Computed values

Within rev-vdW-DF2//r2SCAN+rVV10, the etch step (*N)2(*NH)GeF + H2O(g) → (*N)2GeF(OH)···*NH2 (H2O adding across the Ge-N back bond (to *NH); Ge in place of the reacting Si atom) on β-Si3N4(0001) with 6.0 NH2 and 6.0 NH per nm² (1.50 nm² cell) (remark: not checked against measurements) is found to have a binding energy of the reactant to the surface (negative if bound) of -0.45 eV and a relative energy of the product (separated reactants = 0) of 0.20 eV.
The etch step (*Si)2(*SiF)SiF + NH3(g) → (*Si)2(*SiF)Si(NH2) + HF(g) (NH3 replacing F) on fluorine-passivated Si(100)-2×1 surface with one fluorine atom on each dimer atom (in-plane cell area of 1.18 nm²) was studied in rev-vdW-DF2//r2SCAN+rVV10 (remark: not checked against measurements), where its binding energy of the reactant to the surface (negative if bound) equals -0.54 eV, its ΣE(isolated products) − ΣE(isolated reactants) equals 0.49 eV, its reaction energy before product desorption (relative to isolated reactants) equals -0.05 eV and its energy required to desorb the volatile reaction product equals 0.54 eV.